Relaxed structures from a DFT study of the gas-phase abstraction SiH3N(CH3)2 + O → SiH3N(CH2)(CH3) + OH

They can include metastable forms and fragments. Learned potentials proposed many of the starting structures.

The products' complex (2 C, 9 H, 1 N, 1 O and 1 Si atoms, triplet), relaxed in ωB97X-D3(BJ):
14
pbc="F F F"
C 0.784 -0.69 0.959
H 1.477 1.22 1.063
H 0.352 -0.888 1.945
H 1.732 -1.176 0.703
N -0.105 -0.462 -0.077
C 0.461 -0.328 -1.415
H 1.086 -1.205 -1.65
H -0.346 -0.273 -2.16
H 1.081 0.581 -1.499
Si -1.709 0.142 0.247
H -2.154 -0.448 1.532
H -2.582 -0.28 -0.876
H -1.743 1.625 0.348
O 1.664 2.182 0.882
